Computed values

## protonolysis intermediate (Mo(CH$_{2}$CHCH$_{2}$)$_{4}$ + HCl → Mo(CH$_{2}$CHCH$_{2}$)$_{3}$Cl + CH$_{3}$CHCH$_{2}$, gas phase), singlet PES, new H–C bond alongside the initial Mo–C bond, without any other reacting bonds
ωB97M-V//ωB97X-D3(BJ) results
remark: not checked against measurements
enthalpy at 298 K relative to the separated reactants: 56.4 kJ/mol

## exit-channel complex of the gas-phase Zr(CH$_{3}$)F$_{3}$ + Al(CH$_{3}$)$_{3}$ → Zr(CH$_{3}$)$_{2}$F$_{2}$ + Al(CH$_{3}$)$_{2}$F ligand exchange, in the singlet electronic state
ωB97M-V//ωB97X-D3(BJ) results
remark: not checked against measurements
enthalpy at 298 K relative to the separated reactants: -121.3 kJ/mol

## product complex of the gas-phase abstraction Al(CH3CH(CH3)O)(CH3)2 + NH2 → Al(CH3CH(CH2)O)(CH3)2 + NH3, doublet state
PW6B95-D3(BJ)//ωB97X-D3(BJ) results
remark: not checked against measurements
enthalpy at 298 K relative to the separated reactants: -117.7 kJ/mol

## reactant complex of the gas-phase reaction MoH2Cp2 + Si(OCH3)(OSiH3)3 → MoH(OSi(OSiH3)3)Cp2 + CH4, singlet; second reactant: a molecular model of a methoxy group; surface modeled: silica
PBE0-D3(BJ)//ωB97X-D3(BJ) results
remark: not checked against measurements
enthalpy at 298 K relative to the separated reactants: -30.5 kJ/mol

## reactant complex (RC) of the silylation GaF$_{3}$(g) + Si$_{2}$Cl$_{6}$(g) → Ga(SiCl$_{3}$)F$_{2}$(g) + SiCl$_{3}$F(g), in the singlet electronic state
PW6B95-D3(BJ)//ωB97X-D3(BJ) results
remark: not checked against measurements
enthalpy at 298 K relative to the separated reactants: -51.3 kJ/mol

## the reactant complex of the gas-phase ligand exchange NbI5 + Al(CH3)2Cl → NbClI4 + Al(CH3)2I, singlet
r²SCAN-D4//ωB97X-D3(BJ) results
remark: not checked against measurements
enthalpy at 298 K relative to the separated reactants: -32.9 kJ/mol

## product complex of the gas-phase protolysis NiCp2 + PH3 → Ni(PH2)Cp + CpH, on the triplet surface
PW6B95-D3(BJ)//ωB97X-D3(BJ) results
remark: not checked against measurements
enthalpy at 298 K relative to the separated reactants: 84.7 kJ/mol

## the reactant complex of the gas-phase addition MoOCl3 + N2H4 → Mo(NH2NH)(OH)Cl3, doublet
r²SCAN-D4//ωB97X-D3(BJ) results
remark: not checked against measurements
enthalpy at 298 K relative to the separated reactants: -136.3 kJ/mol

## product complex of the gas-phase reaction Al(N(CH$_{3}$)$_{2}$)3 + Si$_{2}$H$_{6}$ → Al(N(CH$_{3}$)$_{2}$)2(SiH$_{3}$) + SiH$_{3}$N(CH$_{3}$)$_{2}$ (silylation), in the singlet electronic state
PW6B95-D3(BJ)//ωB97X-D3(BJ) results
remark: not checked against measurements
enthalpy at 298 K relative to the separated reactants: -64.0 kJ/mol

## pre-reaction complex of the gas-phase ligand exchange CoCl$_{2}$ + SiH$_{2}$Cl$_{2}$ → CoHCl + SiHCl$_{3}$, quartet spin state
r²SCAN-D4//ωB97X-D3(BJ) results
remark: not checked against measurements
enthalpy at 298 K relative to the separated reactants: -36.6 kJ/mol

## intermediate minimum on the potential energy surface for the gas-phase ligand exchange WBr5 + TiCl4 → WBr4Cl + TiBrCl3, doublet, old and new bonds both present
r²SCAN-D4//ωB97X-D3(BJ) results
remark: not checked against measurements; strong spin-orbit coupling is left out
enthalpy at 298 K relative to the separated reactants: -14.1 kJ/mol

## the product complex of the gas-phase ligand exchange Ru(acac)2(CO)2 + Al(CH3)3 → Ru(acac)(CH3)(CO)2 + Al(acac)(CH3)2, singlet; acac: acetylacetonate
PBE0-D3(BJ)//ωB97X-D3(BJ) results
remark: not checked against measurements
enthalpy at 298 K relative to the separated reactants: -163.4 kJ/mol

## an intermediate of the gas-phase ligand exchange WH(O)2Cl + AlH3 → WH2(O)2 + AlH2Cl, singlet, whose only reacting bonds are the old W-Cl and the new W-H
PBE0-D3(BJ)//ωB97X-D3(BJ) results
remark: not checked against measurements
enthalpy at 298 K relative to the separated reactants: -164.4 kJ/mol

## pre-reaction complex of the gas-phase ligand exchange GaF$_{3}$ + SiCl(CH$_{3}$)$_{3}$ → GaClF$_{2}$ + SiF(CH$_{3}$)$_{3}$, in the singlet electronic state
r²SCAN-D4//ωB97X-D3(BJ) results
remark: not checked against measurements
enthalpy at 298 K relative to the separated reactants: -86.0 kJ/mol

## the reactant complex of the gas-phase protolysis MoHCp2I + HI → MoCp2I2 + H2, singlet
ωB97M-V//ωB97X-D3(BJ) results
remark: not checked against measurements
enthalpy at 298 K relative to the separated reactants: -19.0 kJ/mol

## precursor complex for gas-phase oxidative addition, Ir(Me-amd)(CO) + CH$_{3}$OH → IrH(Me-amd)(CH$_{3}$O)(CO), singlet; Me-amd: N,N'-dimethylacetamidinate
PBE0-D3(BJ)//ωB97X-D3(BJ) results
remark: not checked against measurements
enthalpy at 298 K relative to the separated reactants: -110.9 kJ/mol

## product complex of the gas-phase ligand exchange Ta(N(CH3)2)5 + Si2H6 → TaH(N(CH3)2)4 + CH3N(CH3)SiH2SiH3, in the singlet electronic state
PBE0-D3(BJ)//ωB97X-D3(BJ) results
remark: not checked against measurements
enthalpy at 298 K relative to the separated reactants: -1.7 kJ/mol

## the reactant complex of the gas-phase protolysis Co(tmeda)Cl2 + (CH3)2NNH2 → Co(CH3N(CH3)NH)(tmeda)Cl + HCl, quartet; tmeda: tetramethylethylenediamine
r²SCAN-D4//ωB97X-D3(BJ) results
remark: not checked against measurements
enthalpy at 298 K relative to the separated reactants: -60.6 kJ/mol

## intermediate of the gas-phase ligand exchange ScCp2Cl + Al(CH3)3 → Sc(CH3)Cp2 + Al(CH3)2Cl, in the singlet state, with the new bonds and those yet to be cleaved
r²SCAN-D4//ωB97X-D3(BJ) results
remark: not checked against measurements
enthalpy at 298 K relative to the separated reactants: -113.2 kJ/mol

## reactant complex of the gas-phase reaction HfCp2Cl2 + Si(NH2)4 → Hf(NH2)Cp2Cl + SiCl(NH2)3, singlet; second reactant: a molecular model of an amino group; surface modeled: silicon nitride
ωB97M-V//ωB97X-D3(BJ) results
remark: not checked against measurements
enthalpy at 298 K relative to the separated reactants: -31.9 kJ/mol

## an intermediate of the gas-phase reaction CoCp(CO) + Si(OH)3(Si(OH)3) → Co(Si(OH)3)2Cp(CO), triplet, with both the old and the new bonds; second reactant: a molecular model of an oxygen vacancy, which is an Si-Si bond; surface modeled: silica
PBE0-D3(BJ)//ωB97X-D3(BJ) results
remark: not checked against measurements
enthalpy at 298 K relative to the separated reactants: -21.5 kJ/mol

## pre-reaction complex of the gas-phase protolysis Hf(OH)Cl$_{3}$ + H$_{2}$O → Hf(OH)$_{2}$Cl$_{2}$ + HCl, in the singlet electronic state
r²SCAN-D4//ωB97X-D3(BJ) results
remark: not checked against measurements
enthalpy at 298 K relative to the separated reactants: -65.4 kJ/mol

## intermediate of the gas-phase addition Mo((CH3)3CN)2Cl2 + BH3 → MoH(BH2NC(CH3)3)((CH3)3CN)Cl2, in the singlet state, with the new bonds and those yet to be cleaved
r²SCAN-D4//ωB97X-D3(BJ) results
remark: not checked against measurements
enthalpy at 298 K relative to the separated reactants: -134.2 kJ/mol

## product complex of the gas-phase ligand exchange PtH(MeCp)(CH3)2 + AlH3 → PtH2(MeCp)(CH3) + AlH2(CH3), in the singlet electronic state
ωB97M-V//ωB97X-D3(BJ) results
remark: not checked against measurements
enthalpy at 298 K relative to the separated reactants: -119.3 kJ/mol

## pre-reaction complex of the gas-phase protolysis Ti(NH$_{2}$)$_{3}$I + NH$_{3}$ → Ti(NH$_{2}$)$_{4}$ + HI, in the singlet electronic state
ωB97M-V//ωB97X-D3(BJ) results
remark: not checked against measurements
enthalpy at 298 K relative to the separated reactants: -44.1 kJ/mol

## product complex of the gas-phase abstraction Ir(Me-amd)(CO)2 + NH2 → Ir(CH3NC(CH3)NCH2)(CO)2 + NH3, doublet; Me-amd: N,N'-dimethylacetamidinate
ωB97M-V//ωB97X-D3(BJ) results
remark: not checked against measurements
enthalpy at 298 K relative to the separated reactants: -107.2 kJ/mol

## intermediate formed when Sc(CH$_{3}$)$_{2}$Cl undergoes gas-phase ligand exchange with Al(CH$_{3}$)$_{3}$ to yield Sc(CH$_{3}$)$_{3}$ and Al(CH$_{3}$)$_{2}$Cl, in the singlet state, with the new bonds and those yet to be cleaved
PW6B95-D3(BJ)//ωB97X-D3(BJ) results
remark: not checked against measurements
enthalpy at 298 K relative to the separated reactants: -141.7 kJ/mol

## reactant complex of the gas-phase protolysis Ir(acac)(cod) + H2O2 → Ir(OOH)(cod) + Hacac, singlet; Hacac: acetylacetone (enol), acac: acetylacetonate, cod: 1,5-cyclooctadiene
r²SCAN-D4//ωB97X-D3(BJ) results
remark: not checked against measurements
enthalpy at 298 K relative to the separated reactants: -33.4 kJ/mol

## entrance-channel complex of the gas-phase abstraction Zr(N(CH$_{3}$)$_{2}$)4 + CH$_{3}$ ⟶ Zr(CH$_{3}$NCH$_{2}$)(N(CH$_{3}$)$_{2}$)3 + CH$_{4}$, doublet state
ωB97M-V//ωB97X-D3(BJ) results
remark: not checked against measurements
enthalpy at 298 K relative to the separated reactants: -9.3 kJ/mol

## product complex of the gas-phase protolysis Sc(Me-amd)3 + HI → Sc(Me-amd)2I + HMe-amd, singlet; HMe-amd: N,N'-dimethylacetamidine, Me-amd: N,N'-dimethylacetamidinate
ωB97M-V//ωB97X-D3(BJ) results
remark: not checked against measurements
enthalpy at 298 K relative to the separated reactants: -153.0 kJ/mol

## intermediate of the gas-phase ligand exchange Mo(CH2CHCH2)Cp(CO)2 + GeH4 → MoHCp(CO)2 + GeH3CH2CHCH2, singlet, containing the reactant's Mo–C bond and the product's Mo–H bond but no other reacting bond
ωB97M-V//ωB97X-D3(BJ) results
remark: not checked against measurements
enthalpy at 298 K relative to the separated reactants: 75.7 kJ/mol

## pre-reaction complex of the gas-phase protolysis WO$_{2}$Cl$_{2}$ + PH$_{3}$ → WO$_{2}$(PH$_{2}$)Cl + HCl, in the singlet electronic state
PW6B95-D3(BJ)//ωB97X-D3(BJ) results
remark: not checked against measurements
enthalpy at 298 K relative to the separated reactants: -29.5 kJ/mol